Within rev-vdW-DF2, PbI4 (P-43m) is found to have a density of states within about 0.2 eV of the Fermi level of 0.996 states/eV per atom.
orthorhombic Sn2NiAg5 (Pmm2, #25) (+2.4% strain along [001], no Poisson relaxation) was studied in LDA, where its density of states within about 0.2 eV of the Fermi level equals 0.334 states/eV per atom, its energy relative to the unstrained cell equals 4.534 meV/atom and its uniaxial stress, positive in tension equals 3.417 GPa.
Within PW91, trigonal CuAlO2 (copper aluminum oxide) (P3m1, #156) (keeping the CuGaO2 lattice) is found to have a density of states within about 0.2 eV of the Fermi level of 0.355 states/eV per atom and a mean Fermi velocity of 1.314 10⁵ m/s.
Al2TeS (Fmmm) was studied in LDA, where its density of states within about 0.2 eV of the Fermi level equals 0.107 states/eV per atom.
rhombohedral Gd2SeP (R-3m, #166) was studied in r²SCAN (remark: doubtful), where its density of states within about 0.2 eV of the Fermi level equals 0.356 states/eV per atom.
Within GGA-PBEsol, TiWCP (R3m) (+3.6% biaxial strain in the (10-10) plane, other dimensions held) is found to have a density of states within about 0.2 eV of the Fermi level of 0.599 states/eV per atom, a mean Fermi velocity of 3.498 10⁵ m/s, an energy relative to the unstrained cell of 47.70 meV/atom and a mean in-plane stress, positive in tension of 15.27 GPa.
hexagonal CuBaP (P63/mmc, #194) (uniaxial strain ε = +1% along [0001]) was studied in LDA, where its density of states within about 0.2 eV of the Fermi level equals 0.242 states/eV per atom, its energy relative to the unstrained cell equals 0.641 meV/atom and its uniaxial stress, positive in tension equals 0.871 GPa.
MnGe (P213) (+0.75% biaxial strain in the (001) plane) was studied in GGA-PBEsol (remark: doubtful), where its density of states within about 0.2 eV of the Fermi level equals 0.610 states/eV per atom.
Within LDA, monoclinic ordered PtIrSi0.5Ge1.5 (Pm, #6) is found to have a density of states within about 0.2 eV of the Fermi level of 0.152 states/eV per atom.
rhombohedral Ni6CoPt (R-3m, #166) was studied in GGA-PBEsol, where its density of states within about 0.2 eV of the Fermi level equals 1.584 states/eV per atom, its spin polarisation near the Fermi level equals -62.18 % and its largest spin moment on one atom equals 1.937 μB.
Within GGA-PBEsol, rhombohedral NbZrCSi (R3m, #160) is found to have a density of states within about 0.2 eV of the Fermi level of 0.705 states/eV per atom and a mean Fermi velocity of 3.411 10⁵ m/s.
Within r2SCAN+rVV10, cubic Zn3Ta (Pm-3m, #221) is found to have a density of states within about 0.2 eV of the Fermi level of 0.293 states/eV per atom and a mean Fermi velocity of 6.271 10⁵ m/s.
Within LDA, monoclinic Ni3CoGeSi3 (Pm, #6) is found to have a density of states within about 0.2 eV of the Fermi level of 0.264 states/eV per atom.
Within r2SCAN+D3(BJ), AgIn2 (I4/mmm) is found to have a density of states within about 0.2 eV of the Fermi level of 0.343 states/eV per atom and a mean Fermi velocity of 12.92 10⁵ m/s.
Within LDA, orthorhombic HfVSi2 (Pmmm, #47) (keeping the VTiSi2 lattice) is found to have a density of states within about 0.2 eV of the Fermi level of 0.597 states/eV per atom and a mean Fermi velocity of 4.361 10⁵ m/s.
orthorhombic Ni5Pt (Cmmm, #65) (uniaxial strain ε = +2% along [001]) was studied in WC, where its density of states within about 0.2 eV of the Fermi level equals 1.669 states/eV per atom, its spin polarisation near the Fermi level equals -74.27 % and its largest spin moment on one atom equals 0.711 μB.
B2 W0.5Mo0.5 ((001) plane strained biaxially by +1.5%, remaining dimensions unchanged) was studied in r²SCAN, where its density of states within about 0.2 eV of the Fermi level equals 0.482 states/eV per atom, its energy relative to the unstrained cell equals 15.19 meV/atom and its mean in-plane stress, positive in tension equals 10.04 GPa.
Within GGA-PBE, trigonal HfCuN2 (P3m1, #156) is found to have a density of states within about 0.2 eV of the Fermi level of 0.883 states/eV per atom, a mean Fermi velocity of 2.439 10⁵ m/s, a shear modulus (Hill average) of 64.78 GPa, a Young's modulus (Hill average) of 173.8 GPa, an elastic constant C11 of 318.5 GPa and an elastic constant C12 of 143.1 GPa.
Within GGA-PBEsol, γ′-AlPt3 (uniaxial strain ε = +3% along [110]) is found to have a density of states within about 0.2 eV of the Fermi level of 0.662 states/eV per atom, a mean Fermi velocity of 3.829 10⁵ m/s, an energy relative to the unstrained cell of 10.04 meV/atom and a uniaxial stress, positive in tension of 7.064 GPa.
Within GGA-PBE, orthorhombic VTiO4 (Cmmm, #65) ((100) plane strained biaxially by +1.6%, remaining dimensions unchanged) is found to have a density of states within about 0.2 eV of the Fermi level of 0.500 states/eV per atom, a spin polarisation near the Fermi level of 99.72 % and a largest spin moment on one atom of 0.842 μB.
Within LDA, tetragonal Al3AuLa (I4mm, #107) (pressurized to 3 GPa) is found to have a density of states within about 0.2 eV of the Fermi level of 0.243 states/eV per atom.
Within GGA-PBEsol, B2 IrLu (remark: doubtful) is found to have a density of states within about 0.2 eV of the Fermi level of 0.200 states/eV per atom and a mean Fermi velocity of 2.328 10⁵ m/s.
Within GGA-PBEsol, CoPt2Ni2Si4 (P3m1) (+1% uniaxial strain along [0001]) is found to have a density of states within about 0.2 eV of the Fermi level of 0.477 states/eV per atom, an energy relative to the unstrained cell of 0.514 meV/atom and a uniaxial stress, positive in tension of 1.387 GPa.
When unstrained CoMnSi (TiNiSi type, Pnma) is measured, the ordered moment is 3 μB (for Mn, approximate). Ni2In-type CoMnSi (keeping the MnCoGe lattice) was studied in LDA, where its density of states within about 0.2 eV of the Fermi level equals 0.882 states/eV per atom, its spin polarisation near the Fermi level equals -19.68 % and its largest spin moment on one atom equals 2.155 μB.